Calculated properties

2H-LiNbSe2 (P63/mmc) was studied in r2SCAN, where its shear elastic modulus equals 50 GPa and its E equals 122 GPa.

Within PBEsol+U+V, tetragonal PdNiRb2F6 (P4/mmm) (element: Pd) is found to have an average linear-response Hubbard U of 6.15 eV, a metal–ligand Hubbard ⟨V⟩ (LR) of 1.43 eV and a PBEsol+U+V d-orbital weight at the VBM of 38 %.